Simulation summary

* InGaZnO4 with an amorphous structure, O atom (bonded to 1 In, 1 Ga and 2 Zn; 3.42 Å from the defect) at an O vacancy (charge 0; the missing O was bonded to 1 Ga and 2 Zn; nearest metals Zn at 1.6 Å, Ga at 1.7 Å, Zn at 1.8 Å, Zn at 2.7 Å and Zn at 3.3 Å): DFT-r2SCAN (remark: not checked against measurements; a learned potential made the glass; with the core hole its sign may differ) initial-state O 1s binding-energy shift (relative to its element's mean in the defect-free film) 0.77 eV, initial-state O 1s binding-energy shift (relative to the same atom without the defect) -0.12 eV